compound & symmetry & method & elastic constant C11 [GPa] & elastic constant C12 [GPa] & elastic constant C13 [GPa] & elastic constant C33 [GPa] & elastic constant C66 [GPa] \\
\hline
LaAuSb2 & P4/nmm & PBEsol & 123 & 53.0 & 58.5 & 92.1 & 44.7 \\